DFT results

With r2SCAN, we obtain for trigonal Pb<sub>2</sub>Zn<sub>4</sub>SSe<sub>5</sub> (space group P3m1) a formation energy per atom of -0.7 eV per atom. With TM, we obtain for tetragonal Zn<sub>6</sub>LaSc (space group P4/mmm) a density of states N(E) averaged over approximately E<sub>F</sub> ± 0.2 eV of 0.360 states/eV per atom. With r2SCAN, we obtain for monoclinic Y<sub>4</sub>AsC<sub>2</sub>Se (space group P2/m) a density of states N(E) averaged over approximately E<sub>F</sub> ± 0.2 eV of 0.440 states/eV per atom, a modulus of rigidity (Hill average) of 56.49 GPa, a Young's modulus (Voigt–Reuss–Hill average) of 143.1 GPa, a polycrystalline Poisson's ratio ν (Hill average) of 0.267, a speed of sound (longitudinal, polycrystalline) of 5.688 km s⁻¹ and a transverse wave speed c<sub>T</sub> in a polycrystalline solid of 3.209 km s⁻¹. Calculations on Ba2VO4 (space group I4/mmm) with HSE06 yield a lowest optical-branch frequency at the BZ center (negative for an imaginary mode) of -103.3 cm^-1.